transition-state theory on rev-vdW-DF2//r²SCAN+rVV10 run on bare Rh(111) surface, tricarbonyl(trimethylenemethane)ruthenium adsorbed on a full inhibitor layer of (dimethylamino)trimethylsilane (bound by SiMe3(NMe2) → SiC5H14N* + ½ H2; 2.0 per nm²), less one molecule per cell,, in-plane cell area 0.99 nm² (remark: not checked against measurements; crowded by its periodic images; its electronic state is in doubt; r2SCAN+rVV10's magnetism here may be an artefact; the inhibitors move aside, over an unknown barrier; with estimated vibrations) finished: Arrhenius activation energy of molecular desorption (250 °C) = 2.94 eV, log10 of the rate constant of molecular desorption in s⁻¹ (150 °C) = -15.7, log10 of the rate constant of molecular desorption in s⁻¹ (250 °C) = -9.0, log10 of the rate constant of molecular desorption in s⁻¹ (350 °C) = -4.5
transition-state theory on optB88-vdW//r²SCAN+rVV10 run on H-terminated Si0.5Ge0.5(100)-(2×1) (one H per dimer atom), bis(cyclopentadienyl)ruthenium adsorbed, in-plane cell area 1.22 nm² (remark: not checked against measurements; one random arrangement of the alloy) finished: Arrhenius activation energy of molecular desorption (250 °C) = 0.59 eV, log10 of the rate constant of molecular desorption in s⁻¹ (150 °C) = 9.2, log10 of the rate constant of molecular desorption in s⁻¹ (250 °C) = 10.6, log10 of the rate constant of molecular desorption in s⁻¹ (350 °C) = 11.5, log10 of the rate constant of molecular desorption in s⁻¹ (450 °C) = 12.1
transition-state theory on rev-vdW-DF2//r²SCAN+rVV10 run on a-Al2O3 with 7.2 F/nm², bis(ethylbenzene)molybdenum adsorbed, in-plane cell area 2.22 nm² (remark: not checked against measurements; a structure isn't fully relaxed; one patch of a glass that a learned potential made; the slab has a lower form) finished: Arrhenius activation energy of molecular desorption (250 °C) = 1.03 eV, log10 of the rate constant of molecular desorption in s⁻¹ (150 °C) = 6.0, log10 of the rate constant of molecular desorption in s⁻¹ (250 °C) = 8.4, log10 of the rate constant of molecular desorption in s⁻¹ (350 °C) = 9.9, log10 of the rate constant of molecular desorption in s⁻¹ (450 °C) = 11.1
transition-state theory on HSE06-D3(BJ)//r²SCAN+rVV10 run on a-TiO2 slab with 4.1 surface OH per nm², TiCl4 adsorbed on a full inhibitor layer of acetylacetone (enol) (bound by Hacac + OH* → C5H7O2* + H2O; 2.0 per nm²), less one molecule per cell,, in-plane cell area 1.46 nm² (remark: not checked against measurements; a better pose may have been missed; one patch of a glass that a learned potential made; with estimated vibrations) finished: Arrhenius activation energy of molecular desorption (250 °C) = 1.23 eV, log10 of the rate constant of molecular desorption in s⁻¹ (150 °C) = 2.6, log10 of the rate constant of molecular desorption in s⁻¹ (250 °C) = 5.4, log10 of the rate constant of molecular desorption in s⁻¹ (350 °C) = 7.3
transition-state theory on r²SCAN+rVV10 run on bare CoSi2(111), ending in a Si-Co-Si trilayer, HfCl4 adsorbed on a full inhibitor layer of butanethiol (bound by BuSH → C4H9S* + H*; 3.6 per nm²), less one molecule per cell,, 1.10 nm² cell (remark: not checked against measurements; with estimated vibrations) finished: Arrhenius activation energy of molecular desorption (250 °C) = 0.54 eV, log10 of the prefactor of molecular desorption in s⁻¹ (250 °C) = 16.5, log10 of the rate constant of molecular desorption in s⁻¹ (150 °C) = 10.0, log10 of the rate constant of molecular desorption in s⁻¹ (250 °C) = 11.3, log10 of the rate constant of molecular desorption in s⁻¹ (350 °C) = 12.1
transition-state theory on ωB97M-V//r²SCAN+rVV10 run on amorphous SiO2 with 4.1 OH per nm², carrying the product of O-H* + Mo(MeCp)(CO)2(NO) → O-Mo(CO)2(NO)* + MeCpH, H2 adsorbed, in-plane cell area 1.45 nm² (remark: not checked against measurements; one patch of a glass that a learned potential made; the slab has a lower form) finished: Arrhenius activation energy of molecular desorption (250 °C) = 0.23 eV, log10 of the rate constant of molecular desorption in s⁻¹ (150 °C) = 12.1, log10 of the rate constant of molecular desorption in s⁻¹ (250 °C) = 12.6, log10 of the rate constant of molecular desorption in s⁻¹ (350 °C) = 13.0
transition-state theory on r²SCAN+rVV10 run on a-Si3N4 with 4.3 NH2/nm² and 4.3 NH/nm², tricarbonyl(trimethylenemethane)ruthenium adsorbed on a full inhibitor layer of 1,2-ethanedithiol (bound by ethanedithiol + NH2* → C2H5S2* + NH3; 3.4 per nm²), less one molecule per cell,, in-plane cell area 1.16 nm² (remark: not checked against measurements; one patch of a glass that a learned potential made; the reference layer relaxed to a lower form; the slab has a lower form; with estimated vibrations) finished: Arrhenius activation energy of molecular desorption (250 °C) = 0.66 eV, log10 of the prefactor of molecular desorption in s⁻¹ (250 °C) = 17.6, log10 of the rate constant of molecular desorption in s⁻¹ (150 °C) = 9.7, log10 of the rate constant of molecular desorption in s⁻¹ (250 °C) = 11.2, log10 of the rate constant of molecular desorption in s⁻¹ (350 °C) = 12.2
transition-state theory on r²SCAN+rVV10 run on (110)-oriented W with a (2×1) superstructure of O in threefold hollows (one O per two surface W atoms), HfCl4 adsorbed on a full inhibitor layer of butanethiol (bound by BuSH → C4H9S* + ½ H2; 5.3 per nm²), less one molecule per cell,, in-plane cell area 1.70 nm² (remark: not checked against measurements; the adsorbed precursor has a lower state, perhaps behind a barrier; the reference layer relaxed to a lower form; with estimated vibrations) finished: Arrhenius activation energy of molecular desorption (250 °C) = 0.40 eV, log10 of the prefactor of molecular desorption in s⁻¹ (250 °C) = 16.5, log10 of the rate constant of molecular desorption in s⁻¹ (150 °C) = 11.7, log10 of the rate constant of molecular desorption in s⁻¹ (250 °C) = 12.6